At the PBEsol level, Sn on Nb's site at the 1/2⟨111⟩ edge dislocation in Nb (Im-3m) (Burgers vector 1/2⟨111⟩, line along ⟨112⟩, glide plane (110), one defect per 8.0 Å of line) shows a distance from Sn to its nearest atom (at the core) of 2.85 Å, a Löwdin charge of Sn (at the core) of -0.41 e, a distance of its best site from the core's centre of 1.9 Å and an excess Voronoi volume of its best site in the clean core of 12.2 %. At the r2SCAN level, an extra Sn atom in amorphous LaAlO3 (charge 0, mean over cells' lowest sites) (remark: this method missed its lab check; a learned potential made the glass) shows a distance from Sn to its nearest atom of 2.19 Å.